compound  space group  case  method  remark  surface energy per unit area [J/m2]
Sc5S6  C2/m  (010) surface, 10.9 Å film  PBEsol  -  1.6
(101)-oriented Hf5Ru4Co surface  P4/mmm  12.5 Å slab  r2SCAN  -  2.8
(11-20)-oriented W2MoSiC4 surface  P3m1  4.7 Å slab  LDA  doubtful: it includes the strain energy of another functional's geometry  2.2
(100)-oriented Ta5Mo surface  C2/m  4.9 Å slab  PBEsol  -  2.9
TlCdInBr6  P312  (11-20) surface, 3.5 Å film  SG4  doubtful: it includes the strain energy of another functional's geometry  0.1
WC-type HfS  P-6m2  (11-20) surface, 11.7 Å film  r²SCAN+SOC  doubtful: it includes the strain energy of another functional's geometry  2.0
IrRh2Pt  R-3m  (11-20) surface, 5.4 Å film  r2SCAN  -  2.7
(010)-oriented MgCdS2 surface  Pmmn  15.9 Å slab  PET-OMat-S (machine-learned potential)  -  0.3
Ti2Ag  I4/mmm  (100) surface, 5.8 Å film  PBEsol  -  2.0
(10-10)-oriented hexagonal Ti3Sn surface  -  15.2 Å slab  HSEsol  doubtful: it includes the strain energy of another functional's geometry  1.9
RbBa2TaO5  Immm  (100) surface, 6.1 Å film  PBEsol  -  0.8
(100)-oriented Mg4Bi2N surface  I4/mmm  10.9 Å slab  LDA  doubtful: it includes the strain energy of another functional's geometry  0.8
(010)-oriented NbW surface  Amm2  9.6 Å slab  PBEsol  -  3.6
(100)-oriented CaZn2GaSi surface  I-4m2  8.0 Å slab  HSEsol  doubtful: it includes the strain energy of another functional's geometry  0.9
(100)-oriented YCoRuGe2 surface  I-4m2  4.0 Å slab  HSE06  doubtful: it includes the strain energy of another functional's geometry  1.5
(001)-oriented Ti2Mo surface  I4/mmm  14.1 Å slab  PBEsol  -  1.6
(11-20)-oriented Li4SrBi2 surface  R-3m  4.8 Å slab  PET-MAD-S 1.6 (machine-learned potential)  -  0.6
(10-10)-oriented Pd5Zn surface  P-62m  12.3 Å slab  PBEsol  -  2.0
(010)-oriented Nb3Mo2Ru surface  Cmmm  6.7 Å slab  PET-OMat-S (machine-learned potential)  -  2.5
(110)-oriented VRh4Pt4 surface  I4/mmm  17.3 Å slab  HSE06  doubtful: it includes the strain energy of another functional's geometry  2.1
(001)-oriented RbAu2AsS4 surface  I222  8.6 Å slab  HISS  doubtful: it includes the strain energy of another functional's geometry  0.1
NiCd3  Pm-3m  (111) surface, 9.5 Å film  MACE-MPA-0 (machine-learned potential)  -  0.5
(100)-oriented Pt2Cu5Ge surface  Pbam  7.9 Å slab  PET-OMat-S (machine-learned potential)  -  1.6
(10-11)-oriented PtCu6 surface  R-3m  10.4 Å slab  r2SCAN  -  1.7
(11-20)-oriented Sc4Cu2ZnAl surface  R-3m  9.3 Å slab  r2SCAN  -  1.4
ScHf2N3  P-3m1  (11-20) surface, 9.5 Å film  mBEEF  doubtful: it includes the strain energy of another functional's geometry  2.8
(001)-oriented Ir2Rh surface  I4_1/amd  11.4 Å slab  optB86b-vdW  doubtful: it includes the strain energy of another functional's geometry  3.1
(100)-oriented BaCuPS4 surface  I-4  16.9 Å slab  PET-OMat-S (machine-learned potential)  -  0.1
(001)-oriented LuNiAl2 surface  Cmcm  10.2 Å slab  r2SCAN  -  2.0
(11-20)-oriented CdZn3Te4 surface  R3m  4.4 Å slab  HSE06  -  0.2
(010)-oriented Be2ZnTe3 surface  Cc  18.3 Å slab  PBEsol  -  0.4
(001)-oriented Sc2ZrN3 surface  Immm  4.8 Å slab  MS-B86bl  doubtful: it includes the strain energy of another functional's geometry  2.7